When CdZnGe2Bi4 in I-4 (-1.5% biaxial strain in the (001) plane) is calculated with r2SCAN meta-GGA, the atomic volume is 32.8 Å3/atom. Experiment gives unstrained MnP4 (monoclinic 8-layer (8L), C2/c) a band gap of 0.28 eV (single crystal, thermal gap, twice the resistivity activation energy, resistivity vs temperature). We ran HSE06 hybrid DFT on 2-MnP4 (+2% (010) biaxial strain, out-of-plane dimension fixed) and found that its theoretical smallest direct gap is 1.809 eV, its strain energy is 13.98 meV atom⁻¹ and its average in-plane stress (σxx + σyy)/2 (tensile > 0) is 7.406 GPa. When Mn2Co4Al3In3 in I4/mmm is calculated with DFT (PBEsol), the vt (polycrystal) is 2.876 km s⁻¹ and the ΘD (elastic) is 401.5 K. When ScAl3AsS3 in Immm is calculated with PET-OMAD-S (machine-learned potential) (remark: doubtful: the cell and its end members may not have kept one structure), the Sc4AsS3–Al4AsS3 mixing energy (I4/mmm endmembers as reference) is 90.98 meV atom⁻¹. When Ba2SeH2 in P-3m1 is calculated with HSE06+BSE, the index of refraction at 589 nm (excitons included) is 2.391. We ran r2SCAN meta-GGA on ordered Mg0.25Zn0.75Te in P-43m and found that its ZnTe–MgTe mixing energy (F-43m endmembers as reference) is 15.50 meV atom⁻¹. We ran r2SCAN meta-GGA on Ag2AlBS4 in I-4 (remark: without LO-TO splitting) and found that its highest Γ-point phonon frequency is 603 cm⁻¹. When MoRe2S3Se2Te in Cm is calculated with HSE06+D3(BJ), the theoretical energy gap is 0.65 eV.